Formula; Symmetry; Case; Method; Result
YTi4N5; C2/m; -; DFT (r2SCAN); heat of formation -1.8 eV/atom
Ca3Cu8O11; Pmmn; -; r²SCAN+U+rVV10; "ρ 5.41 g/cc; E_hull (compound itself excluded from the hull) 58 meV atom⁻¹"
NaGaS2; I-42d; -; DFT (r2SCAN); calculated smallest direct band-gap energy E_g,dir 3.27 eV
ordered Ta0.5Nb0.5O2; Pc; -; hybrid DFT (HSE06); calculated smallest direct band-gap energy E_g,dir 1.49 eV
BiAuHfTe4; Pnma; -; r²SCAN+rVV10; net magnetization 0.0 μ_B/atom
LiMnGe; F-43m; -; DFT (r2SCAN); net magnetization 1.3 μ_B/atom
Ta3O; R-3c; (10-14) surface; DFT (r2SCAN); work function φ 3.8 eV
MnScN2; P2_1/c; -; hybrid DFT (HSE06); "site magnetic moment (max.) 3.33 μB; magnetization 0.00 T; magnetic energy difference ΔE = E_other − E_FM (lowest-energy other order) -87 meV per magnetic atom"